Calculated properties

compound  case  method  remark  ΔG_rxn at 25 °C [kJ/mol]
reaction H2O + GeF2(SiH3)2 → GeF2(OH)(SiH3) + SiH4 in aqueous solution  undissociated species, c = 1 mol/L, pure H2O as implicit solvent only  PBE0-D3(BJ)/SMD//B3LYP-D4  checked against only a few measurements  -25.7